| crystal | space group | system | functional | median phonon mean free path for heat conduction [nm] | median speed of heat-carrying phonons [km s⁻¹] | thermal-conductivity-weighted median phonon lifetime [ps] |
|---|---|---|---|---|---|---|
| BaFe2OS2 | Pmmn, no. 59 | temp. 300 K | r2SCAN meta-GGA | 47 | 2.3 | 16 |
| CaScIrO6 | P-31c, no. 163 | temp. 600 K | r2SCAN meta-GGA | 14 | 2.5 | 5.1 |
| YScV2O8 | I-4m2 | at 300 K | r2SCAN meta-GGA | 5.0 | 3.0 | 1.4 |
| rock salt scandium nitride | Fm-3m, no. 225 | temp. 300 K | r2SCAN meta-GGA | 43 | 5.8 | 5.9 |
| MgSi2B12 | Pnma, no. 62 | temp. 600 K | r2SCAN meta-GGA | 60 | 7.0 | 7.6 |
| YCuS2 | P2/m, no. 10 | temp. 300 K | r2SCAN meta-GGA | 37 | 2.6 | 11 |
| chalcopyrite zinc germanium arsenide | - | temp. 300 K | r2SCAN meta-GGA | 210 | 2.6 | 70 |
| α-sodium manganese dioxide | - | temp. 600 K | r2SCAN+U | 6.4 | 3.9 | 1.6 |